Sn2Ti2ZrS10 [P3m1, no. 156], S-site P (P_S) (site 6 of 10), 1 in 30
functional: HSE06+D3(BJ)
remark: doubtful: a hybrid seldom loses a moment, so this one has probably kept a false state from its start
calculated widest band gap in the vicinity of the Fermi level: 0.910 eV
calculated HOMO-LUMO gap: 0.000 eV
total spin moment ms of the cell: 0.000 μ_B
largest local magnetic moment (spin contribution): 0.000 μ_B

Cs2GeBr6 [Fm-3m, no. 225], neutral Br-on-Ge antisite (Br_Ge), 36-atom cell
functional: BEEF-vdW
remark: doubtful
calculated widest band gap in the vicinity of the Fermi level: 0.370 eV

Zn2KRb3Ge2 [Pm, no. 6], Rb-site Sr (Sr_Rb) (site 3 of 3), 1 in 12
functional: r²SCAN
remark: doubtful
calculated widest band gap in the vicinity of the Fermi level: 0.481 eV

Ag3NbSe2Te2 [Cmm2], Pb substituting for Ag (site 2 of 2), 1 in 12
functional: revPBE0
calculated widest band gap in the vicinity of the Fermi level: 1.385 eV
total spin moment ms of the cell: 1 μ_B
largest local magnetic moment (spin contribution): 0.317 μ_B